| crystal | symmetry | system | theory | result | measured |
|---|---|---|---|---|---|
| AgIn | #164 | - | DFT-r2SCAN | length of lattice vector a 3.200 Å; c 9.589 Å; volumetric mass density 8.698 g cm⁻³; nearest-neighbor distance averaged over all atoms 2.915 Å; minimum first-shell distance around Ag 2.846 Å; longest Ag bond length in the first coordination shell 3.200 Å | - |
| HfZrTi₂O₈ | #35 | - | DFT-PBE | length of lattice vector a 6.732 Å; length of lattice vector b 6.746 Å; c 6.224 Å; volumetric mass density 5.798 g cm⁻³; nearest-neighbor distance averaged over all atoms 1.987 Å | - |
| CdI2-type platinum(IV) selenide | - | external pressure of 2 GPa | PBE+D3(BJ) | length of lattice vector a 3.759 Å; c 4.704 Å; volumetric mass density 10.19 g cm⁻³; nearest-neighbor distance averaged over all atoms 2.518 Å | PtSe2 (Cd(OH)2 type, P-3m1) at ambient pressure: a = 3.728, c = 5.081 Å (293 K, X-ray powder diffraction); PtSe2 (P-3m1) at ambient pressure: density 9.53 g/cm³ |
| FeCoB₂ | #26 | - | DFT-PBE | length of lattice vector a 3.007 Å; length of lattice vector b 3.947 Å; c 5.291 Å; volumetric mass density 7.213 g cm⁻³; nearest-neighbor distance averaged over all atoms 1.960 Å; minimum first-shell distance around Co 2.091 Å | - |
| SnSi₂Ge₃ | #119 | - | DFT-PBE | length of lattice vector a 4.095 Å; c 17.48 Å; volumetric mass density 4.449 g cm⁻³; nearest-neighbor distance averaged over all atoms 2.485 Å; minimum first-shell distance around Ge 2.456 Å; longest Ge bond length in the first coordination shell 2.625 Å | - |
| Cu₂PI | #187 | external pressure of 3 GPa | PBE+D3(BJ) | length of lattice vector a 4.013 Å; c 17.94 Å; volumetric mass density 5.676 g cm⁻³; nearest-neighbor distance averaged over all atoms 2.368 Å; minimum first-shell distance around Cu 2.267 Å; longest Cu bond length in the first coordination shell 2.628 Å | - |
| ilmenite-type nickel titanium trioxide | - | -2.4% uniaxial strain parallel to [11̄00] | DFT-PBE | length of lattice vector a 4.988 Å; c 13.91 Å; volumetric mass density 5.053 g cm⁻³; nearest-neighbor distance averaged over all atoms 1.909 Å; minimum first-shell distance around Ni 2.036 Å; longest Ni bond length in the first coordination shell 2.100 Å | unstrained NiTiO3 (R-3): density 5.08 g/cm³; unstrained NiTiO3 (ilmenite, R-3): a = 5.031, c = 13.788 Å (298 K) |
| ordered In₀.₅Ga₀.₅P | #156 | +1.6% uniaxial strain parallel to [0001] | DFT (LDA) | length of lattice vector a 3.941 Å; c 13.31 Å; volumetric mass density 4.572 g cm⁻³; nearest-neighbor distance averaged over all atoms 2.413 Å; minimum first-shell distance around P 2.357 Å; longest P bond length in the first coordination shell 2.549 Å | - |
| W₃MoS₄Se₄ | #6 | +0.75% uniaxial strain parallel to [010] | PBE+D3(BJ) | length of lattice vector a 5.555 Å; length of lattice vector b 3.240 Å; c 12.48 Å; volumetric mass density 8.070 g cm⁻³; nearest-neighbor distance averaged over all atoms 2.446 Å; minimum first-shell distance around Se 2.521 Å | - |
| CdIn₂SiO₆ | #187 | - | PBE+D3(BJ) | length of lattice vector a 3.483 Å; c 12.35 Å; volumetric mass density 5.967 g cm⁻³; nearest-neighbor distance averaged over all atoms 1.951 Å | - |
| zirconium orthogermanate | #115 | external pressure of 12 GPa | DFT-PBEsol | length of lattice vector a 3.384 Å; c 5.199 Å; volumetric mass density 6.354 g cm⁻³; nearest-neighbor distance averaged over all atoms 1.934 Å; minimum first-shell distance around Ge 1.899 Å; longest Ge bond length in the first coordination shell 1.899 Å | - |
| TaW₂Mo₂ | #12 | ε_biax = +1.6% in the (001) plane | DFT-r2SCAN | length of lattice vector a 13.36 Å; length of lattice vector b 4.565 Å; c 2.731 Å; volumetric mass density 14.92 g cm⁻³; nearest-neighbor distance averaged over all atoms 2.731 Å; minimum first-shell distance around Mo 2.731 Å | - |